Q: What does HSE06 give for Mg on Hf's site next to N on O's site in monoclinic HfO2 in P21/c (in its lowest form at each charge) (remark: not checked against measurements)?
A: The relaxation volume (charge state +1, electron reservoir at the VBM) is 2.9 Å^3, the relaxation volume for q = +1, E_F at the CBM is 2.9 Å^3, the gradient of formation energy against tensile biaxial strain, (001) plane, charge +1, p-type limit (E_F at VBM) is -129 meV/% and the dE_f/dε (uniaxial stress ∥ [100], tensile ε > 0, q = +1, E_F = E_VBM) is -81 meV/%.

Q: What does HSE06 give for Co-for-N substitution in a suspended h-BN monolayer (remark: depends on the cell's size; a hybrid suits the metal reservoir poorly; not checked against measurements)?
A: The formation energy when neutral (from hcp Co and N2 gas) is 7.77 eV.

Q: What does rev-vdW-DF2 give for IrF adsorbed on the Al/Ir-terminated IrAl(110) surface?
A: The adsorbate net charge from Bader charge analysis is -1.20 e, the work-function difference between the surface with and without the adsorbate, one adsorbate per 1.02 nm² is 0.56 eV and the highest harmonic vibrational frequency of the adsorbate is 604 1/cm.

Q: What does r²SCAN+rVV10 give for GaMe3 adsorbed on 4H-SiC(0001), with one OH on each top Si atom (coverage 1.02 per nm², intact) (remark: an idealized termination)?
A: The Q_Bader(adsorbate), net is 0.01 e and the vacuum-level change caused by the adsorbate is 0.19 eV.

Q: What does r²SCAN give for an O atom (bonded to 3 Hf at 2.09 to 2.27 Å and 1 W at 2.15 Å; 2.1 Å into the monoclinic HfO2(010) from the electrode's outer plane) in a stack of monoclinic HfO2(010) between W(110) electrodes (remark: one small model of the interface)?
A: The ground-state Bader charge of O is -1.37 e and the change in the atom's electron count on creating its core hole, for bands within about 1 eV of the Fermi level is -0.01.

Q: What does r²SCAN give for the point defect As_N in β-Si3N4 (on the N site with 3 Si neighbours at a mean 1.74 Å, net spin 1 μB at charge -1 and 0 μB at charge -2, in a metastable form at charge -2) (remark: one charge is never the lowest (negative U); from an extrapolated curve; such barriers missed their lab check, and real ones can be far lower)?
A: The classical barrier for hole capture at charge state -2 (configuration-coordinate diagram) is 1.35 eV.

Task: estimate the LAK + Boltzmann transport with a constant mean free path result for LaIrSi in P213 (r2SCAN structure) (remark: not checked against measurements).
Answer: transverse Lorentz-force magnetoresistance Δρ/ρ (mean over three axes, B × MFP = 100 T nm) 0.75 %, transverse Lorentz-force magnetoresistance Δρ/ρ (mean over three axes, B × MFP = 1000 T nm) 37 %, longitudinal Lorentz-force magnetoresistance Δρ/ρ_0 (three-axis mean, B × mean free path = 100 T nm) 0.34 % and longitudinal Lorentz-force magnetoresistance Δρ/ρ_0 (three-axis mean, B × mean free path = 1000 T nm) 8.7 %

Q: What does LAK on r²SCAN geometries give for an In atom (bonded to 5 O at 2.09 to 2.23 Å) in non-crystalline In-Zn oxide of metal composition In:Zn = 1:2 (defect-free, quenched sample 2) (remark: such values missed their lab check, which had only other elements; a learned potential made the glass)?
A: The ¹¹⁵In NQCC (C_Q) is 192 MHz.

Task: estimate the rev-vdW-DF2 result for adsorbed NHN on Mo(321).
Answer: adsorbate net charge from Bader charge analysis -1.37 e, work-function difference between the surface with and without the adsorbate, one adsorbate per 1.11 nm² -0.20 eV and highest harmonic vibrational frequency of the adsorbate 3256 1/cm

Task: estimate the PBEsol (partly with r²SCAN force constants) + T-matrix and Boltzmann transport result for the point defect Cd_Zn in sphalerite ZnTe (neutral, 1e20 defects/cm³) (remark: the same calculation in r2SCAN missed its lab check; a lower structure may have been missed; this charge state may not be the stable one).
Answer: mean rate of pure mass-difference scattering of phonons by defects at 0.5 THz 0.015 ns⁻¹, mean rate of pure mass-difference scattering of phonons by defects at 1 THz 0.65 ns⁻¹, mean rate of pure mass-difference scattering of phonons by defects at 1.5 THz 9.6 ns⁻¹ and mean rate of pure mass-difference scattering of phonons by defects at 2 THz 6.1 ns⁻¹

Task: estimate the PBE0-D3(BJ)//ωB97X-D3(BJ) result for gaseous Ti(NEt2)⁺ (triplet, rearranged, cation of: (diethylamido)titanium) (remark: the singlet is spin-contaminated, so the true gap is probably about twice this).
Answer: E_el(S = 0) − E_el(S = 1) 0.39 eV

Q: What does DD-PBE0 on HSE06 geometries give for the V_Ga–V_N complex in alpha-GaN (charge -1, spin 1/2, about C1 symmetry, nucleus: Ga with 4 N at 1.85 to 1.98 Å, 3.87 Å from the atom with the most spin)?
A: The ⁶⁹Ga nuclear quadrupole coupling eQV_zz/h is -27.9 MHz and the Voronoi spin population of the atom is -0.001 electrons.

Task: estimate the rev-vdW-DF2 result for the surface reaction BCl3_ads → BCl2_ads + Cl_ads on single-crystal Rh(111) (remark: this method missed its lab check).
Answer: activation barrier relative to the adsorbed reactant 0.06 eV and energy of the activated complex relative to the reactant in the gas phase -1.34 eV

Task: estimate the r²SCAN+rVV10 result for polar orthorhombic (Pca21) Hf0.5Zr0.5O2 with Dy on 6.25% of the cation sites and compensating vacancies on 1.56% of the O sites (stress-free, one quasi-random Hf15Zr15Dy2O63 cell) (remark: not checked against measurements).
Answer: arithmetic mean of the Voigt and Reuss bulk moduli 213 GPa and polycrystalline shear modulus in the Hill approximation 105 GPa

Q: What does CCSD(T)//ωB97X-D3(BJ) give for the reaction SiH(NH2)2(g) + e⁻ → SiH(NH2)⁺(g) + NH2(g) + 2e⁻ (remark: not checked against measurements)?
A: The 0 K thermochemical limit for the reaction is 11.22 eV.

Q: What does r²SCAN+rVV10//rev-vdW-DF2 give for *AlCl4 → *AlCl3 + *Cl on RuAl(100) (Al-terminated) (remark: the same calculation in rev-vdW-DF2 missed its lab check)?
A: The activation barrier relative to the adsorbed reactant is 0.28 eV.